DFT results

Within r2SCAN+rVV10, a neutral gold monovacancy (site 6 of 7) in MnAu14Ge (No. 38) (32-atom cell) is found to have an electronic DOS in a window of about ±0.4 eV centered on the Fermi energy of 0.341 states/eV per atom, a spin polarisation in the vicinity of the Fermi level of -5.70 %, a total spin moment m_s of the cell of 8.497 μ_B and a largest on-site spin moment of 4.386 μ_B.
Within HSE06, a neutral Y-on-Rh antisite (site 2 of 2) in Y4Rh3Au (P4/mmm) (32-atom cell) is found to have an electronic DOS in a window of about ±0.4 eV centered on the Fermi energy of 0.477 states/eV per atom.
Within WC, Mn3Co3Ni4 (No. 99) is found to have an electronic DOS in a window of about ±0.4 eV centered on the Fermi energy of 1.571 states/eV per atom, a spin polarisation in the vicinity of the Fermi level of 3.15 % and a largest on-site spin moment of 1.816 μ_B.
TiCo2Al5 (No. 10) was studied in r2SCAN, where its electronic DOS in a window of about ±0.4 eV centered on the Fermi energy equals 0.561 states/eV per atom.
Sn substituting for In in Hf10In3Sb3 (P-62m) (1 in 6) was studied in r2SCAN+SOC, where its electronic DOS in a window of about ±0.4 eV centered on the Fermi energy equals 0.597 states/eV per atom.
Within r2SCAN+SOC, antiperovskite Ti3AlC is found to have an electronic DOS in a window of about ±0.4 eV centered on the Fermi energy of 0.647 states/eV per atom.
Within HSE06+D3(BJ), Ir substituting for Nb in 2H-NbS2 (P63/mmc) (1 in 8) (remark: doubtful: the cells may differ in a second way, such as a distortion that only some of them made, so their differences needn't come from the stated change) is found to have an electronic DOS in a window of about ±0.4 eV centered on the Fermi energy of 0.269 states/eV per atom.
A neutral zinc interstitial in Pt2Zn3Sn2 (No. 194) (42-atom cell) was studied in WC, where its electronic DOS in a window of about ±0.4 eV centered on the Fermi energy equals 0.255 states/eV per atom.
Within r2SCAN, Hf5Ga2C3 (No. 2) is found to have an electronic DOS in a window of about ±0.4 eV centered on the Fermi energy of 0.246 states/eV per atom.
Within SOGGA, ScPtGe (No. 62) is found to have an electronic DOS in a window of about ±0.4 eV centered on the Fermi energy of 0.432 states/eV per atom.
Within PBEsol, neutral iron on the nickel site (site 6 of 9) in Fe3Co3PdNi9 (No. 6) (32-atom cell) is found to have an electronic DOS in a window of about ±0.4 eV centered on the Fermi energy of 1.052 states/eV per atom, a spin polarisation in the vicinity of the Fermi level of -53.05 %, a total spin moment m_s of the cell of 39.7 μ_B and a largest on-site spin moment of 2.769 μ_B.
Within BEEF-vdW, neutral scandium on the silver site in La2ScAg (No. 99) (32-atom cell) is found to have an electronic DOS in a window of about ±0.4 eV centered on the Fermi energy of 1.552 states/eV per atom.
Within r2SCAN+SOC, a substitutional tantalum impurity at the zirconium site in Zr2RuPt3Si4 (No. 115) (1 in 8) is found to have an electronic DOS in a window of about ±0.4 eV centered on the Fermi energy of 0.281 states/eV per atom.
A neutral rhodium monovacancy in HfRhPdSn (No. 216) (32-atom cell) was studied in r2SCAN, where its electronic DOS in a window of about ±0.4 eV centered on the Fermi energy equals 0.533 states/eV per atom.
Within r2SCAN, Sc3Pd2Cu (No. 164) is found to have an electronic DOS in a window of about ±0.4 eV centered on the Fermi energy of 0.662 states/eV per atom.
Within r2SCAN+D3(BJ), YRh4CuGa2 (No. 123) is found to have an electronic DOS in a window of about ±0.4 eV centered on the Fermi energy of 0.470 states/eV per atom.